Computed values

Formula; Case; Functional; Remark; Ga 1s binding energy shift in the initial-state approximation, relative to the Ga mean in the pristine film [eV]; ΔEB(Ga 1s, initial state) with respect to the same site in the defect-free cell [eV]
gallium zinc oxide (amorphous, 1 Ga per 1 Zn); "Ga atom (bonded to 4 O; 3.40 Å from the defect) at an O vacancy with one H 2.2 Å away (charge -1; as H on metal; the missing O was bonded to 1 Ga and 3 Zn; the metals nearest to the vacant site are Ga at 1.5 Å, Zn at 1.7 Å, Zn at 1.8 Å, Zn at 2.0 Å and Ga at 3.3 Å)"; r²SCAN; "not checked against measurements; a learned potential made the glass; metals trap two of the electrons; without the cell's charged background, about 0.2 eV higher per unit of positive charge; with the core hole its sign may differ"; -0.23; 0.02
a-In–Ga–Zn–O with cation ratio In:Ga:Zn = 1:4:1; "Ga atom (bonded to 4 O; 3.45 Å from the defect) at an O vacancy holding one H (charge -1; as H on metal; the missing O was bonded to 3 Ga; nearest metals Ga at 1.6 Å, Ga at 1.7 Å, Ga at 2.1 Å, Ga at 3.4 Å and Ga at 3.5 Å)"; r²SCAN; "not checked against measurements; a learned potential made the glass; metals trap two of the electrons, and in HSE06 such forms are almost never as stable as charge +1; without the cell's charged background, about 0.2 eV higher per unit of positive charge; with the core hole its sign may differ"; -0.14; 0.01